Simulation summary

Formula	Case	Theory	Remark	Quadrupole coupling C_Q of ⁶⁷Zn [MHz]
amorphous ternary oxide containing indium and zinc in a mole ratio of 1 to 5	Zn atom (bonded to 4 O; 2.18 Å from the defect) at an O vacancy (charge 0; the missing O was bonded to 4 Zn; nearest metals Zn at 1.6 Å, Zn at 1.8 Å, Zn at 1.8 Å, Zn at 2.2 Å and Zn at 2.7 Å)	LAK on r²SCAN geometries	such values missed their lab check; a learned potential made the glass; it may ionize in a larger cell	18.6